First-principles data

the Ti₉C₄O₂ (101̄4) surface in P3̄c1 was studied in r2SCAN meta-GGA, where its specific surface energy equals 2.12 J m-2.
Within r2SCAN meta-GGA, the Mo₆C₅ (101̄0) surface in P6₃/mmc is found to have a specific surface energy of 3.20 J m-2.
the Y₃AuO₆ (111) surface in C2/m was studied in r2SCAN meta-GGA, where its specific surface energy equals 0.90 J m-2.
Within r2SCAN meta-GGA, the MgHfN₂ (011̄2) surface in P3m1 is found to have a specific surface energy of 1.64 J m-2.
Within r2SCAN meta-GGA, the Ca₃ErSc₇ThO₁₆ (001) surface in P2₁ is found to have a specific surface energy of 0.82 J m-2.
Within r2SCAN meta-GGA, the HgIn₁₄Ge₆S₂₈ (100) surface in P1̄ (remark: perhaps lowered by a distortion) is found to have a specific surface energy of 0.32 J m-2.
The (100) surface of HfTiRh2 in I4/mmm was studied in r2SCAN meta-GGA, where its specific surface energy equals 1.77 J m-2.
Within r2SCAN meta-GGA, the (001) surface of Y2Ni2Sn in Immm (no spin) is found to have a specific surface energy of 1.25 J m-2.
Within r2SCAN meta-GGA, the Cd₂SiSeF₆ (112) surface in I4̄2d is found to have a specific surface energy of 0.41 J m-2.
Within r2SCAN meta-GGA, the Ni₂Pd₄Cu₃In₃ (201̄) surface in P1̄ (nonmagnetic calculation) is found to have a specific surface energy of 1.27 J m-2.
Within r2SCAN meta-GGA, the (010) surface of Zr2NbGe2 in Cmmm is found to have a specific surface energy of 1.18 J m-2.
Within r2SCAN meta-GGA, the PdSn₂ (001) surface in P4/mbm is found to have a specific surface energy of 0.73 J m-2.